DFT results

[HSE06-D3(BJ)//r2SCAN+rVV10] a-InGaZnO4 (6.9 OH/nm²), reaction [C4H9S]* + MoO2Cl2 → Cl* + [C4H9S]MoO2Cl at a full inhibitor layer of butanethiol (bound by BuSH + OH* → C4H9S* + H2O; 5.2 per nm²), less one molecule per cell,, in-plane cell area 1.16 nm² (remark: not checked against measurements; one patch of a glass that a learned potential made; the separated products may be too high; the slab has a lower form): energy of the separated products relative to the separated reactants = 0.21 eV
[rev-vdW-DF2 on r2SCAN+rVV10 geometries] hydrogenated amorphous silicon nitride (SiN:H) with 20% H (modelled as Si44N62H26), reaction Si-H + HBr → Si-Br + H2 of one molecule with one Si-H bond, at one 1.48 Å bond picked as typical, with the attacked Si bonded to 2 H and 2 N, and the leaving H to 1 Si (remark: barely checked against measurements; the glass is a bond-switching model; other bonds change too; probably about 0.2 eV too low, to judge by coupled cluster on molecules): reaction barrier measured from the free molecule and the empty glass = 1.80 eV, ΔE‡ relative to the molecule's lowest minimum beside the bond = 0.10 eV
[r2SCAN+rVV10] ScCp3 adsorbed on α-cristobalite SiO2(101) with 4.9 single silanols per nm², 0.61 intact molecules per nm² (remark: partly dissociated, with a bond stretched by over 18%): shortest bond from adsorbate Sc to surface O = 2.33 Å, largest Δd(Sc-C) on adsorption = 1.399 Å, largest change in C-C bond length on adsorption = 0.023 Å
[rev-vdW-DF2//r2SCAN+rVV10] monoclinic ZrO2(001) with a bridging hydroxyl coverage of 7.5 OH/nm², reaction O-Hf(NMe2)3* + H2O → O-Hf(NMe2)2(OH)* + HNMe2 (co-reactant's ligand exchange; following O-H* + Hf(NMe2)4 → O-Hf(NMe2)3* + HNMe2; the grafted Hf is bonded to two O and one OH of the surface), in-plane supercell area 1.07 nm² (remark: r2SCAN+rVV10 missed its lab check on barriers): activation energy from an intermediate = 0.29 eV, transition state energy with respect to the isolated reactants = -0.79 eV, backward barrier from an intermediate = 0.45 eV, overall energy barrier including desorption (largest rise from any state to a later one) = 0.94 eV
[r2SCAN+rVV10] gaseous triethoxyphosphine (P(OEt)3), C atom (bonded to 2 H, O and C; one of 3 alike), molecule in vacuo: minimum bond distance r_min(C–H) = 1.09 Å, maximum C–H bond length = 1.10 Å, carbon–oxygen bond length = 1.44 Å, C-C bond distance = 1.51 Å
[r2SCAN+rVV10] isolated slab with 8 metal-atom layers built from bulk ferroelectric Pca21 HfO2 in the (101) orientation, polarized along c, with NH2⁻ and H⁺ bound to the positive and negative surfaces respectively, each at a coverage of 1 per 36 Å² (remark: not checked against measurements): eff. coordination no., cation layer 1 from the positive-polarization side = 5.3, eff. coordination no., cation layer 2 from the positive-polarization side = 6.5, eff. coordination no., cation layer 3 from the positive-polarization side = 6.8, eff. coordination no., cation layer 4 from the positive-polarization side = 6.7, eff. coordination no., cation layer 5 from the positive-polarization side = 6.8, eff. coordination no., cation layer 6 from the positive-polarization side = 6.8
[rev-vdW-DF2//r2SCAN+rVV10] amorphous Si3N4 with 4.3 NH2 and 4.3 NH per nm², reaction [C5H8O2]H* + RuO4 → [C5H8O2]ORuO2(OH)* at a full inhibitor layer of pivalic acid (bound by tBuCOOH + NH2* → C5H9O2* + NH3; 3.4 per nm²), less one molecule per cell,, 1.16 nm² cell (remark: not checked against measurements; its edge-sharing tetrahedra may be unusually reactive; one patch of a glass that a learned potential made; the slab has a lower form): reaction energy with the products still adsorbed, referenced to the separated reactants = -0.96 eV
[harmonic transition-state theory on rev-vdW-DF2] NH3(a) → NH2(a) + H(a) on the Mo(321) facet (remark: this method missed its lab check on barriers): log10 k_fwd (s⁻¹) at 200 °C = 6.8, log10 k_fwd (s⁻¹) at 300 °C = 7.7, log10 k_fwd (s⁻¹) at 400 °C = 8.4, log10 of the reverse reaction rate per site in s⁻¹ at unit coverages and 300 °C = -3.9, log₁₀ of the surface reaction probability per collision from the gas phase at 300 °C = 0.0
[HSE06 on r2SCAN geometries] GaN in P63mc, wurtzite structure, in compression along [0001], other stresses relaxed (remark: not checked against measurements): ideal strength in compression (estimated at the strain where the r2SCAN stress peaks) = 32.8 GPa
[rev-vdW-DF2//r2SCAN+rVV10] MeOH adsorbed on amorphous Si2N2O with 1.7 NH2, 3.4 OH and 3.4 NH per nm², 0.85 intact molecules per nm² (remark: not checked against measurements; one small patch, and a learned potential made the glass; the surface is metastable, as it has a lower form): adsorption energy (negative if bound) = -0.92 eV
[r2SCAN + Boltzmann transport] YNi4Si in Cmmm, a < b setting (remark: this method missed its lab check): electrical resistivity due to phonon scattering at 673 K, current along a = 46.0 μΩ·cm, b-axis phonon-limited resistivity at 673 K = 29.0 μΩ·cm, phonon-limited electrical resistivity along c at 673 K = 37.1 μΩ·cm, average electrical resistivity over crystal directions at 673 K, phonon scattering only = 36.1 μΩ·cm
[LC-ωPBE-D3(BJ)/SMD//B3LYP-D4] reaction H2O2 + Ti(OH)3(OTi(OH)3) → Ti(OH)3(OOH) + Ti(OH)4 in aqueous solution, in pure water, 1 M undissociated molecules, continuum solvation only (remark: checked against only a few measurements): G(products) − G(reactants) at 25 °C = 14.7 kJ/mol
[B2GP-PLYP-D3(BJ)//ωB97X-D3(BJ)] gaseous IrMeCl2, name: dichloro(methyl)iridium (remark: not checked against measurements; a ground state's spin is unsure): AIE = 9.27 eV
[PBE0-D3(BJ)/SMD//B3LYP-D4] aqueous cleavage of the Si-N bond of Si(OH)2-NH in the ring Si(OH)2NH(SiH2NH) (a cluster model of silicon nitride) by F⁻, explicit solvation by 3 further H2O, 1 mol dm⁻³ etchant, by an associative mechanism (remark: this method missed its lab check; ωB97M-V's Si-N barriers are far below those from measured etch rates): overall free-energy barrier ΔG‡ (25 °C, largest climb from the reactants or any earlier minimum) = 37.8 kJ/mol, log10(k_Eyring/s⁻¹) per bond at 25 °C with 1 mol/L etchant = 6.2
[PBE0-D3(BJ)//ωB97X-D3(BJ)] gas-phase RuCl2(CO)3 fragmenting into RuCl(CO)3 and atomic chlorine (remark: not checked against measurements): bond dissociation energy at 0 K = 2.98 eV
[PBEsol on rescaled r2SCAN geometries] Ru (ruthenium) in P63/mmc, freestanding [2-1-10]-oriented nanowire, 0.44 nm in diameter,, 3-atom repeat unit: largest local magnetic moment on any atom = 0.77 μB, minimum atomic magnetic moment m_min (negative when opposite to the largest moment) = 0.54 μB, net magnetic moment per 3-atom cell (sum of atomic moments) = 1.85 μB
[r2SCAN+rVV10] Si(111) with one H bonded to every outermost Si atom, etch step F2(g) → F (on a further H) + F (on a further Si), with the surface's Si-H parted, which frees HF (the first reaction of F2 near the Si-Si back bond of (*Si)SiF3; once the site has reacted with 2 HF), 1.15 nm² slab cell (remark: this method missed its lab check on barriers; another bond may react more easily; no saddle was found): energy barrier from the start of the reaction path = 0.00 eV
[r2SCAN-D4//ωB97X-D3(BJ)] dissociative electron attachment to gas-phase CF3OCHF2 producing CHF2O⁻ and CF3, parent molecule: difluoromethyl trifluoromethyl ether (remark: not checked against measurements): 0 K thermochemical limit for the reaction = 0.48 eV
[ωB97X-D3(BJ)] gaseous Hf(MeCp)Me⁺, doublet, cation of: methyl(methylcyclopentadienyl)hafnium: energy of zero-point vibrations = 3.996 eV
[HSE06-D3(BJ)//r2SCAN+rVV10] AlN(0001), with NH2 on three in four of the top Al atoms and NH3 on the rest, carrying the product of N-H* + RuO4 → N-RuO3(OH)*, reaction RuO3(OH)* + H2 → RuHO2(OH)2*, in-plane cell area 1.00 nm² (remark: not checked against measurements; other bonds change too; the polar slab has an unscreened field; the reference surface relaxed to a lower form; the surface rearranged as it relaxed): reaction energy with the products still adsorbed, referenced to the separated reactants = 0.34 eV
[transition-state theory with Eckart tunneling on CCSD(T)//ωB97X-D3(BJ)] the gas-phase oxidative addition Ni(CO)3 + SiH2Cl2 → Ni(SiH2Cl)Cl(CO)3 (remark: the same calculation in ωB97M-V missed its lab check on rates; a large T1 diagnostic; may be far slower at low pressure; its basis overbinds saddles with such heavy atoms, so the barrier is probably too low): log10 k at 100 °C (high-pressure limit, k in cm³ molecule⁻¹ s⁻¹) = -28.3, log10 k at 200 °C (high-pressure limit, k in cm³ molecule⁻¹ s⁻¹) = -25.5, log10 k at 300 °C (high-pressure limit, k in cm³ molecule⁻¹ s⁻¹) = -23.6, log10 k at 400 °C (high-pressure limit, k in cm³ molecule⁻¹ s⁻¹) = -22.2
[r2SCAN+rVV10//rev-vdW-DF2] layer of adsorbed cyclopentadienyl (Cp) on the Si-terminated (111) surface of NiSi2, slab cell with a surface area of 1.54 nm² (remark: not checked against measurements; at best metastable in rev-vdW-DF2; a forced packing, past saturation): average formation energy per adsorbate with respect to CH4 and H2 gases, 6.5 adsorbates/nm² = 7.23 eV
[r2SCAN] monoclinic (P21/c) ZrO2 with La on 6.25% of the cation sites and Nb on 6.25% of the cation sites, clamped to the polar phase's (001) plane at +2% biaxial strain, in its own lowest orientation, one quasi-random Zr28La2Nb2O64 cell (remark: not checked against measurements): ⟨ε^S⟩, static relative permittivity = 22.7, static relative permittivity perpendicular to the film, strain fixed, long and twofold axes in-plane = 26.3, tr(ε_∞)/3 = 4.90, lowest principal clamped static permittivity ε^S = 18.1, middle principal static relative permittivity at fixed strain = 22.8, highest principal static k value at fixed strain = 27.3
[r2SCAN+rVV10 with PBEsol's Born charges and ε∞] rutile TiO2 supercell (12 formula units) containing 1 oxygen vacancy and 2 Lu substituting for Ti, lowest arrangement found, stress-free, space group Pm, the ideal rutile cell's axes a ≤ b, single domain at 0 K and fixed strain (remark: this method missed its lab check; the rutile cell can't hold a distortion that may lower it; the cell is polar, so this may be a frozen ferroelectric's response; undoped rutile TiO2 comes out much too soft): effective dielectric constant along the c axis over a ±1 MV/cm field range = 59.5, induced polarization at 1 MV/cm in the stiffer direction along the c axis = 4.40 μC/cm2, stored energy density at 1 MV/cm along c (stiffer field polarity) = 2.16 J/cm³, polarization change ΔP from 0 to 1 MV/cm along the softer of the ±c directions = 5.97 μC/cm2, capacitive energy density at a c-axis field of 1 MV/cm (dielectrically softer polarity) = 3.22 J/cm³
[r2SCAN] In-Ga-Zn oxide (amorphous, 2:3:1 metal atomic ratio), H atom (neighbours Ga at 1.84 Å (which has 4 O), In at 2.03 Å (4 O); nearest O at 2.48 and 2.62 Å) at an O vacancy holding one H (charge 0; as H on metal; the missing O was bonded to 1 In and 2 Ga; nearest metals In at 1.8 Å, Ga at 1.9 Å, Ga at 2.4 Å, Zn at 2.8 Å and In at 3.0 Å) (remark: a learned potential made the glass; this form is never the stable one in HSE06): l = 0 component of the spin population in the atom's PAW augmentation sphere = 0.075 electrons
[r2SCAN] AuAl2 in Fm-3m, interstitial F, most stable site, F next to 2 Al, F taken from F2 gas (remark: not checked against measurements): energy of solution ΔE_sol (ZPE not included) = -1.99 eV, zero-point-corrected energy of solution ΔE_sol = -1.97 eV
[r2SCAN-D4//ωB97X-D3(BJ)] electron-impact fragmentation of Pd(PF3)3 gas into the positive ion Pd(PF3)2⁺ and the negative ion PF3⁻ (remark: not checked against measurements): 0 K thermochemical limit for the reaction = 9.82 eV
[PBE0-D3(BJ)/SMD//B3LYP-D4] aqueous cleavage of the In-O bond of In(OH)2(H2O)-OGa(OH)2(H2O) (a cluster model of an oxide of In, Ga, Zn or Sn, such as IGZO or ITO) by H3PO4, explicit solvation by 3 further H2O, 1 mol dm⁻³ etchant, mechanism in which the metal first coordinates the new ligand (remark: this method missed its lab check; the metal has fewer neighbors than in many solids, so may react far more easily than its film; the metal may hold too few waters; ωB97M-V's barriers on metals are below measured ones; forms with a further bridge, which can be much lower, were left out): overall free-energy barrier ΔG‡ (25 °C, largest climb from the reactants or any earlier minimum) = 39.3 kJ/mol, log10(k_Eyring/s⁻¹) per bond at 25 °C with 1 mol/L etchant = 5.9
[r2SCAN] O-vacancy defect near the interface of an amorphous Al2O3 film on amorphous InGaZnO4, a-InGaZnO4 side of interface 2, d = 6.6 Å (remark: one site in one model; shallow levels aren't counted; a lower structure may be missing): charge state stable throughout the band gap of amorphous InGaZnO4 = 2 e
[LDA] SnS-type GeS monolayer, biaxially strained by +1%, polar distortion removed, polar-phase cell retained (remark: not checked against measurements): total energy with respect to the polar structure = 101.10 meV per 4-atom cell
[optB88-vdW//rev-vdW-DF2] reaction Ni(EtCp)* + H* → Ni* + EtCpH* on Ni(111), EtCpH: 1-ethylcyclopentadiene (remark: the same calculation in rev-vdW-DF2 missed its lab check; only an estimate, as no saddle converged): barrier height from the separately adsorbed reactants = 1.50 eV
[ωB97X-D3(BJ)] gaseous TaCl⁺, quartet, cation of: tantalum monochloride: energy of zero-point vibrations = 0.029 eV, harmonic wave number ν̃_harm = 470 1/cm